| crystal | system | functional | remark | result |
|---|---|---|---|---|
| MoI$_{2}$* + H* → MoI* + HI* step on the (110) facet of tetragonal-phase MoSi$_{2}$ with Mo/Si termination | - | r2SCAN+rVV10//rev-vdW-DF2 | the same calculation in rev-vdW-DF2 missed its lab check; a lower path, on which other bonds change too, may exist | activation barrier from the separately adsorbed reactants 2.12 eV |
| reaction Ru(EtCp)* + H* → Ru* + EtCpH* on Al/Ru-terminated RuAl(110) | EtCpH: 1-ethylcyclopentadiene | rev-vdW-DF2 | this method missed its lab check; DFT didn't follow the whole path | activation barrier from the separately adsorbed reactants 2.12 eV |
| reaction Ti(CH3)Cl3* + Si* → Ti(CH3)Cl2* + SiCl* on Si-terminated C54-TiSi2(111) precovered with 8.8 Si per nm² | surface cell area 1.36 nm² | RPBE//rev-vdW-DF2 | the barrier may be too low, as DFT didn't follow the whole path; DFT didn't follow the whole path | activation barrier from the separately adsorbed reactants 0.26 eV |
| Si$_{2}$H$_{6}$* + Cl* → SiH$_{3}$SiH$_{2}$* + HCl* on CoSi$_{2}$(111) (Si termination, precovered with 9.0 Cl per nm²) | surface cell area 1.12 nm² | rev-vdW-DF2 | this method missed its lab check on clean surfaces' barriers; the surface itself rearranges; the layer rearranges into a higher form than its reference, and a lower one may exist; the barrier may be too high, as the path starts above the reactants' lowest state; may include a further rebuilding of the surface | activation barrier from the separately adsorbed reactants 2.33 eV |
| the reaction MoO2I2* + B* → MoO2I* + BI* on Mo(321) precovered with 16.2 B per nm² | 1.11 nm² cell | RPBE//rev-vdW-DF2 | it may split as it lands; the search may have missed a lower arrangement of the layer | activation barrier from the separately adsorbed reactants 0.18 eV |
| Al(N(CH$_{3}$)$_{2}$)3 + CoCl$_{2}$ → Al(N(CH$_{3}$)$_{2}$)3Cl + CoCl (all species adsorbed, CoAl(110), Al/Co termination) | - | optB88-vdW//rev-vdW-DF2 | the same calculation in rev-vdW-DF2 missed its lab check; the program warned about an electronic state; the barrier may be far too high, as the path may not begin at the reactant's lowest pose | activation barrier from the separately adsorbed reactants 0.84 eV |
| reaction Rh(CH2CHCHCH2)(Cp)* + O* → Rh(CH2CHCHCH2)* + cyclo[CH(O)CHCHCHCH]* on Rh(100) | - | rev-vdW-DF2 | this method missed its lab check; an adsorbate's ring lies on the surface, and has nearly left its metal; only an estimate, as no saddle converged | activation barrier from the separately adsorbed reactants 1.53 eV |
| acac* + H$_{2}$O* → Hacac* + OH* on Ir(100) | Hacac: acetylacetone (enol), acac: acetylacetonate | r2SCAN+rVV10//rev-vdW-DF2 | the same calculation in rev-vdW-DF2 missed its lab check | activation barrier from the separately adsorbed reactants 0.64 eV |
| the reaction Cu(dmap)* + H* → Cu* + Hdmap* on Al/Cu-terminated η2-CuAl(001) (axes b < c < a) | Hdmap: 1-dimethylamino-2-propanol, dmap: 1-dimethylamino-2-propoxide | optB88-vdW//rev-vdW-DF2 | the same calculation in rev-vdW-DF2 missed its lab check; the saddle is only one stage's, and another may be higher; DFT didn't follow the whole path | activation barrier from the separately adsorbed reactants 2.15 eV |
| reaction H2* + I* → HI* + H* on Al-terminated Al3Ta(110) precovered with 6.5 I per nm² | surface cell area 1.4 nm² | rev-vdW-DF2 | this method missed its lab check on clean surfaces' barriers; the layer rearranges into a higher form than its reference, and a lower one may exist; an adsorbed state may be short-lived; the layer has a lower arrangement that the search missed; only an estimate, as no saddle converged | activation barrier from the separately adsorbed reactants 1.16 eV |
| reaction Ni(Me-amd)* + H* → Ni* + HMe-amd* on Al-terminated NiAl(100) | HMe-amd: N,N'-dimethylacetamidine, Me-amd: N,N'-dimethylacetamidinate | rev-vdW-DF2 | this method missed its lab check | activation barrier from the separately adsorbed reactants 1.41 eV |
| CHCHCHC* + O* → CCHCHC* + OH* on Pt(111) | - | optB88-vdW//rev-vdW-DF2 | the same calculation in rev-vdW-DF2 missed its lab check | activation barrier from the separately adsorbed reactants 1.53 eV |
| the reaction HfCp2* + H* → Hf(Cp)* + CpH* on Hf/N-terminated HfN(100) | - | RPBE//rev-vdW-DF2 | only an estimate, as no saddle converged | activation barrier from the separately adsorbed reactants 2.78 eV |
| Al(CH$_{3}$)$_{2}$Cl* + ZrCl$_{4}$* → Al(CH$_{3}$)$_{2}$Cl$_{2}$* + ZrCl$_{3}$* over Al-terminated ZrAl$_{3}$(110) in the D0_23 structure | - | optB88-vdW//rev-vdW-DF2 | the same calculation in rev-vdW-DF2 missed its lab check; the saddle is only one stage's, and another may be higher; DFT didn't follow the whole path | activation barrier from the separately adsorbed reactants 1.13 eV |
| the reaction MoBr4* + SiH3* → MoBr3* + SiH3Br* on Si-terminated Mo5Si3(110) | - | optB88-vdW//rev-vdW-DF2 | the same calculation in rev-vdW-DF2 missed its lab check; close to its periodic image, so may depend on the cell's size | activation barrier from the separately adsorbed reactants 1.26 eV |
| reaction ZrCpCl3* + SiI3* → ZrCpCl2* + SiClI3* on Si-terminated ZrSi2(021) (axes c < a < b) | - | rev-vdW-DF2 | this method missed its lab check; the saddle has no imaginary mode on a rigid slab; close to its periodic image, so may depend on the cell's size; a lower path, on which other bonds change too, may exist | activation barrier from the separately adsorbed reactants 1.05 eV |
| conversion of adsorbed Ti(CH3)Cl3 and adsorbed AlCl3 into adsorbed Ti(CH3)Cl2 and adsorbed AlCl4 on Al-terminated Al3Ti(110) | - | rev-vdW-DF2 | this method missed its lab check; further bonds break past the saddle | activation barrier from the separately adsorbed reactants 0.83 eV |
| reaction ScBr* + H* → Sc* + HBr* on Sc/Si-terminated ScSi(010) (axes c < a < b) | - | optB88-vdW//rev-vdW-DF2 | the same calculation in rev-vdW-DF2 missed its lab check; the path's real top is probably higher; a lower minimum lies just before the saddle; only an estimate, as no saddle converged; the top lies below the separated reactants or products | activation barrier from the separately adsorbed reactants 3.16 eV |
| reaction Ru(dmbd)(CO)3* + O* → Ru(CH3C(CH)C(CH2)CH3)(CO)3* + OH* on Ru(10-15) | dmbd: 2,3-dimethylbutadiene | rev-vdW-DF2 | this method missed its lab check; the barrier may be far too high, as the path may not begin at the reactant's lowest pose | activation barrier from the separately adsorbed reactants 1.70 eV |
| reaction Si3H8* + F* → SiH3SiH2SiH2* + HF* on Ru/Si-terminated CsCl-type RuSi(110) precovered with 12.3 F per nm² | surface cell area 0.97 nm² | optB88-vdW//rev-vdW-DF2 | the same calculation in rev-vdW-DF2 missed its lab check on clean surfaces' barriers; the surface itself rearranges; the layer rearranges into a lower form than its reference; an adsorbed state may be short-lived; it may split as it lands; the layer has a lower arrangement that the search missed; the barrier may be too high, as the path starts above the reactants' lowest state; may include a further rebuilding of the surface | activation barrier from the separately adsorbed reactants 2.47 eV |
| the reaction Al(CH3CH(CH2)CH3)2* + NiCl2* → Al(CH3CH(CH2)CH3)2Cl* + NiCl* on Al-terminated Ni2Al3(10-11) | - | optB88-vdW//rev-vdW-DF2 | the same calculation in rev-vdW-DF2 missed its lab check; a lower path, on which other bonds change too, may exist | activation barrier from the separately adsorbed reactants 0.84 eV |
| CH$_{3}$C(CH$_{2}$)O* + O* → CH$_{3}$C(CH)O* + OH* on W(110) | - | RPBE//rev-vdW-DF2 | - | activation barrier from the separately adsorbed reactants 1.38 eV |
| H$_{2}$* + Cl* → HCl* + H* on IrAl(110) (Al/Ir termination, precovered with 7.8 Cl per nm²) | surface cell area 1.02 nm² | optB88-vdW//rev-vdW-DF2 | the same calculation in rev-vdW-DF2 missed its lab check on clean surfaces' barriers; the layer rearranges into a higher form than its reference, and a lower one may exist | activation barrier from the separately adsorbed reactants 1.10 eV; reverse activation barrier from the separately adsorbed products 1.52 eV |